Calculated properties

Within r2SCAN meta-GGA, Y₄ScIn₃ in R-3m is found to have a net magnetization of 0.00 μ_B/atom.
Within r2SCAN+rVV10, orthorhombic TcF₆ is found to have a net magnetization of 0.14 μ_B/atom.
VFeRuSi in F-43m was studied in r2SCAN meta-GGA, where its bulk elastic modulus equals 226 GPa.
TiIr in Cmmm was studied in r2SCAN meta-GGA, where its distance between the nearest titanium and iridium atoms equals 2.66 Å.